Simulation summary

## FrNa2S4Sb in I-42m
DFT-r2SCAN results
formation energy from the elements: -1.0 eV per atom

## X1-LSO
vdW-DF results
remark: doubtful: it includes the strain energy of another functional's geometry
formation energy from the elements: -3.4 eV per atom

## AgAu2Sn4 in R-3m
SCAN results
remark: doubtful: it includes the strain energy of another functional's geometry
formation energy from the elements: -0.1 eV per atom

## Mg2Pd3Sn in P-3m1
r2SCAN+D3(BJ) results
formation energy from the elements: -0.7 eV per atom

## GeSnV in P3212
DFT-HSE06 results
formation energy from the elements: 0.0 eV per atom

## ordered Y2HfAs2.5P0.5 in Cm
PET-OMat-S (machine-learned potential) results
formation energy from the elements: -1.4 eV per atom

## AlGa2Ni4Y in R-3m
DFT-PBEsol results
formation energy from the elements: -0.5 eV per atom

## F8MgO2V2 in C2/m
rVV10 results
formation energy from the elements: -3.0 eV per atom

## Al2Ga2HgSb4Te in Pm
DFT-HSE06 results
formation energy from the elements: -0.3 eV per atom

## ThCr2Si2-type Co2Si2Sr in I4/mmm
DFT-HSE06 results
remark: doubtful: it includes the strain energy of another functional's geometry
formation energy from the elements: -0.3 eV per atom

## Co2Fe6N in I4/mmm
DFT-PBEsol results
formation energy from the elements: 0.0 eV per atom

## AgFH5Sb in I4mm
DFT-PBEsol results
formation energy from the elements: 0.0 eV per atom

## GeSiW in P3212
MS0 results
formation energy from the elements: 0.0 eV per atom

## cobalt phosphoselenide in P21/c
DFT (LDA) results
remark: doubtful: it includes the strain energy of another functional's geometry
formation energy from the elements: -0.6 eV per atom

## AgBPt2 in P21/m
DFT-PBEsol results
remark: doubtful: it relaxed to a cell whose proportions differ from the given one's by over 8%
formation energy from the elements: -0.2 eV per atom

## In3GaSe2S2 in Pm
r2SCAN+D3(BJ) results
formation energy from the elements: -0.7 eV per atom

## AlO6TaTi in P42nm
DFT-r2SCAN results
formation energy from the elements: -3.3 eV per atom

## ClO2SbSr in Cmcm
vdW-DF2 results
remark: doubtful: it includes the strain energy of another functional's geometry
formation energy from the elements: -2.4 eV per atom

## zircon-type holmium orthovanadate
DFT-PBEsol results
remark: doubtful: the run may have ended in a false, metastable or unconverged electronic or spin state
formation energy from the elements: -3.0 eV per atom

## CuO2Sr in Cmcm
r2SCAN+D3(BJ)-ATM results
formation energy from the elements: -1.9 eV per atom

## Al3Ga2InP6 in R3
PET-OMAD-S+D3(BJ) (machine-learned potential) results
formation energy from the elements: -0.4 eV per atom

## Al2InTi3 in P4/mmm
rev-vdW-DF2 results
remark: doubtful: it includes the strain energy of another functional's geometry
formation energy from the elements: -0.3 eV per atom

## Ti5Pd in P4/mmm
r2SCAN+rVV10 results
formation energy from the elements: -0.2 eV per atom

## AgCdInMgS4 in Cm
DFT-r2SCAN results
formation energy from the elements: -0.9 eV per atom